DFT results

compound; system; method; remark; result
Ge–O bond cleavage in GeCl₃-OGeH₃ (a cluster model of GeO₂) by HF together with H₃O⁺ in aqueous solution; 3 extra explicit H2O, [preassociated etchant] = 1 M, associative mechanism; ωB97M-V/SMD//B3LYP-D4; "this method missed its lab check; in ωB97M-V/SMD it lies below a neighboring minimum, so is no barrier from that side"; TS2 free energy referenced to the free reactants (H-transfer step, T = 25 °C) 33.7 kJ/mol
splitting by F⁻, with water as the solvent, of the Nb–N bond in the NbO(OH)₂-NHNbO(OH)₂ cluster used to model the oxidised surface of a nitride of niobium; explicit solvation by 3 further H2O, 1 mol dm⁻³ etchant, mechanism in which the metal first coordinates the new ligand; PBE0-D3(BJ)/SMD//B3LYP-D4; "this method missed its lab check; the vibrations don't confirm a saddle; includes the metal's uptake of water; the metal may hold too few waters; forms with a further bridge, which can be much lower, were left out"; ΔG_TS2 relative to the free reactants (Nb-N breaking, T = 25 °C) -34.1 kJ/mol
H₂SO₄-induced splitting of the Si–N bond in a water-solvated silicon nitride cluster (Si(NH₂)₃-NHSiH₃); 3 extra explicit H2O, [preassociated etchant] = 1 M, associative mechanism; LC-ωPBE-D3(BJ)/SMD//B3LYP-D4; "this method missed its lab check; in ωB97M-V/SMD it lies below a neighboring minimum, so is no barrier from that side"; "TS2 free energy referenced to the free reactants (H-transfer step, T = 25 °C) -62.9 kJ/mol; free energy ΔG at 25 °C of transition state 5 (transfer of hydrogen) relative to the free reactants -96.6 kJ/mol; Gibbs energy of the sixth transition state relative to the separated reactants (H transfer, 25 °C) -91.7 kJ/mol"
the aqueous cleavage of the Si-O bond of Si(OH)2F-OSiH3 (a cluster model of SiO2) by HF with H3O⁺; 3 further explicit waters, etchant at 1 mol/L, its parts already together, associative path; r2SCAN-D4/SMD//B3LYP-D4; "this method missed its lab check; in ωB97M-V/SMD it lies below a neighboring minimum, so is no barrier from that side"; TS2 free energy referenced to the free reactants (H-transfer step, T = 25 °C) 27.8 kJ/mol
the aqueous cleavage of the Ge-Ge bond of GeH2(GeH3)-GeH3 (a cluster model of germanium) by water (helped by H3PO4); 3 further explicit waters, etchant at 1 mol/L, direct path with no adduct; LC-ωPBE-D3(BJ)/SMD//B3LYP-D4; "this method missed its lab check; in ωB97M-V/SMD it lies below a neighboring minimum, so is no barrier from that side"; TS2 free energy referenced to the free reactants (H-transfer step, T = 25 °C) 163.9 kJ/mol
HF-induced splitting of the Si–N bond in a water-solvated silicon nitride cluster (Si(NH₂)(OH)₂-NHSiH₃); 3 added explicit waters, c(etchant) = 1 mol/L, along the associative path; r2SCAN-D4/SMD//B3LYP-D4; "this method missed its lab check; in ωB97M-V/SMD it lies below a neighboring minimum, so is no barrier from that side"; "TS2 free energy referenced to the free reactants (H-transfer step, T = 25 °C) -4.6 kJ/mol; G(TS3, 2 H transfers) − ΣG(isolated reactants) at 25 °C -6.7 kJ/mol"
HCl-induced splitting of TaO(OH)₂-OTaO(OH)₂ (Ta₂O₅ model cluster) at its Ta–O bond under aqueous conditions; explicit solvation by 3 extra waters, 1 molar etchant in preassociated form, bond from metal to entering group formed first; ωB97M-V/C-PCM//B3LYP-D4; "this method missed its lab check; no saddle was found, so a constrained structure stands in for it; includes the metal's uptake of water; the metal may hold too few waters; forms with a further bridge, which can be much lower, were left out"; ΔG_TS2 relative to the free reactants (Ta-O breaking, T = 25 °C) -89.3 kJ/mol
the aqueous cleavage of the Si-N bond of Si(NHSiH3)(OH)2-NHSiH3 (a cluster model of silicon nitride) by acid hydrolysis with H3O⁺; 3 further explicit waters, etchant at 1 mol/L, associative path; ωB97M-V/SMD//B3LYP-D4; "this method missed its lab check; in ωB97M-V/SMD it lies below a neighboring minimum, so is no barrier from that side"; "TS2 free energy referenced to the free reactants (H-transfer step, T = 25 °C) 35.5 kJ/mol; G(TS3, H transfer) − G(isolated reactants) at 25 °C 45.2 kJ/mol"